Calculated properties

third intermediate in the aqueous cleavage of the Si-Si bond of SiF3-Si(GeH3)3 (a cluster model of SiGe) by OH⁻, 3 further explicit waters, etchant at 1 mol/L, associative path; at this point: with the bond broken and a new group on the center by B3LYP-D4/C-PCM => d(Si–Si) for the bond to the leaving group 4.172 angstrom
SiH3Cl(ads) → SiH3(ads) + Cl(ads) on Si-terminated CoSi2(111) at an Cl precoverage of 9.9 nm⁻², 1.12 nm² cell by harmonic transition-state theory on r2SCAN+rVV10//rev-vdW-DF2 (remark: the same calculation in rev-vdW-DF2 missed its lab check on clean surfaces' barriers; the surface itself rearranges; the layer has a lower arrangement that the search missed; the saddle has no imaginary mode on a rigid slab; the layer rearranges into a higher form than its reference, and a lower one may exist; may include a further rebuilding of the surface; DFT didn't follow the whole path) => log10(k1/s⁻¹), forward step, T = 200 °C -25.7, log10(k1/s⁻¹), forward step, T = 300 °C -19.5, log10(k1/s⁻¹), forward step, T = 400 °C -15.2